r2SCAN+D4 gives monoclinic H2 O4 Te1 [P2₁/c] a density of 4.75 g/cm³ and an energy above competing phases of 13 meV/atom.
r2SCAN meta-GGA predicts that monoclinic Sc₄Ta₂C₅ (scandium tantalum carbide) [C2/m] has a density of 6.81 g/cm³, an energy above competing phases of 42 meV/atom, a cohesive energy of 7.12 eV/atom and a states at Fermi level of 0.18 per eV per atom.
r2SCAN+rVV10 gives tetragonal N2 Te1 Zr2 [I4/mmm] a shear modulus of 45 GPa and a Young's modulus of 118 GPa.
r2SCAN meta-GGA predicts that orthorhombic Ta₄W₂AuTe (tantalum tungsten gold telluride) [Cmcm] has a mean surface energy of the equilibrium shape of 0.95 J/m², a share of the equilibrium shape on its main form of face of 66 %, a flatness of the equilibrium shape of 3.98, an elongation of the equilibrium shape of 1.01, a sphericity of the equilibrium shape of 0.67 and a formation energy of a 5 nm particle of 0.106 eV per atom.
learned potential, on a structure that it relaxed and DFT didn't gives the (0001) surface of Zr3Sn2N2 [R-3m] (slab: large) an adsorption energy of H by a learned potential, on a structure that it relaxed and DFT didn't of 0.08 eV.
r2SCAN meta-GGA gives triclinic H1 K1 Mg2 O12 Rh1 Sb3 [P-1] a shear modulus of 52 GPa and a Young's modulus of 133 GPa.
r2SCAN meta-GGA gives Ni5Zn4Si2 [Immm] a formation energy of -0.31 eV per atom.
r2SCAN+rVV10 predicts that monoclinic Ag8 K2 O20 Rb5 V5 [C2] has a mean electron effective mass of 1.66 electron masses.
r2SCAN meta-GGA gives the (131) surface of Zr2RhPt7 [Cmmm] a work function of 4.61 eV.
r2SCAN meta-GGA gives a H interstitial (Hᵢ) in cubic Fe₆AlSi (iron aluminum silicide) [Fm-3m] a binding energy of one added H atom of -0.04 eV, a volume that one added H atom takes up of 2.7 Å³, a change of the cell's net moment with one H atom added of 0.34 μB and a net moment lost on adding one H atom of -0.34 μB.
r2SCAN+rVV10 predicts that rhombohedral InAlO₂ (indium aluminum oxide) [R-3m] has a formation energy of -2.44 eV per atom.
r2SCAN meta-GGA predicts that LiCaZnAlO4 [I-4] has a density of 3.76 g/cm³, an energy above competing phases of 49 meV/atom and a cohesive energy of 5.16 eV/atom.
r2SCAN meta-GGA predicts that a rhombohedral As2 Cu3 K3 S6(10-11) slab [R32] has a surface energy of 0.06 J/m².
r2SCAN meta-GGA predicts that HgBeS2 [I-42d] has a density of 5.92 g/cm³, an energy above competing phases of 45 meV/atom and a cohesive energy of 3.23 eV/atom.
rev-vdW-DF2 predicts that tetragonal Ta₆NbPdSe (tantalum niobium palladium selenide) [P4/nmm] has a density of 14.08 g/cm³, an energy above competing phases of 3 meV/atom and a states at Fermi level of 0.77 per eV per atom.
r2SCAN meta-GGA predicts that the (010) surface of Pt3GaSi5 [Imm2] has a surface energy of 1.14 J/m².
r2SCAN meta-GGA gives monoclinic SrZnBeO₃ (strontium zinc beryllium oxide) [Cc] a shear modulus of 52 GPa and a Young's modulus of 138 GPa.
r2SCAN meta-GGA gives tetragonal TiZnSb (titanium zinc antimonide) [P4/nmm] (remark: the magnetic order is undecided) a largest atomic moment of 0.27 μB, a magnetisation of 0.07 T, a size of the spin polarisation at Fermi level of 42 % and a lead of parallel spins over the best other order of 2 meV per magnetic atom.
r2SCAN+rVV10 predicts that CsAuC8 [Pmmm] has a density of 4.91 g/cm³, a cohesive energy of 6.63 eV/atom and a states at Fermi level of 0.04 per eV per atom.
r2SCAN meta-GGA predicts that trigonal Ba1 C12 O6 Ti15 [P-31m] has a density of 4.66 g/cm³, an energy above competing phases of 23 meV/atom, a cohesive energy of 6.98 eV/atom and a states at Fermi level of 0.10 per eV per atom.
HSE06 hybrid DFT gives orthorhombic Bi3 Sb1 Se6 [Pmc2₁] a theoretical band gap of 1.37 eV.
HSE06 hybrid DFT predicts that rhombohedral NiHfO₃ (nickel hafnium oxide) [R3c] has a largest atomic moment of 1.69 μB, a magnetisation of 0.00 T and a lead of parallel spins over the best other order of -15 meV per magnetic atom.
HSE06 hybrid DFT gives Hg36O35(O3) [P1] a theoretical least direct gap of 2.97 eV, a theoretical band gap with spin-orbit coupling of 2.92 eV, a density of 9.51 g/cm³ and an energy above competing phases of 29 meV/atom.
r2SCAN+rVV10, against HSE06's band edges gives a H interstitial (Hᵢ) in monoclinic Cs₂CaSnBr₆ (cesium calcium tin bromide) [P2₁/c] a defect's donor level, below the conduction-band bottom of 1.57 eV, a defect's acceptor level, above the valence-band top of 0.52 eV and a defect's deepest level, from the nearer band edge of 0.52 eV.
r2SCAN+rVV10 predicts that a (001)-oriented surface of monoclinic NiV₂MoO₉ (nickel vanadium molybdenum oxide) [C2/m] has a semilocal ionisation energy of 8.70 eV and a semilocal electron affinity of 7.04 eV.
r2SCAN+rVV10 gives rhombohedral N1 O1 Ti3 [R3c] a bulk modulus of 233 GPa.
r2SCAN meta-GGA predicts that orthorhombic Ag1 Ba3 Cd1 F3 S3 [C222] has a density of 5.24 g/cm³, an energy above competing phases of 14 meV/atom and a cohesive energy of 4.51 eV/atom.
r2SCAN+rVV10 predicts that NaGeSi2As3 [Pnma] has a volume of 25.6 Å³ per atom.
r2SCAN meta-GGA gives rhombohedral MnTiN₂ (manganese titanium nitride) [R-3m] a formation energy of -1.24 eV per atom.
r2SCAN meta-GGA predicts that FeSi-type RuGe (elements: metals) has an energy of the cheapest swap of two unlike atoms of 2.65 eV.
r2SCAN+rVV10 predicts that hexagonal SnSi₇ (tin silicide) [P6₃mc] has a shear modulus of 59 GPa and a Young's modulus of 146 GPa.
r2SCAN+U predicts that monoclinic Tl₈Ru₈O₂₇ (thallium ruthenium oxide) [C2] has a shear modulus of 66 GPa and a Young's modulus of 176 GPa.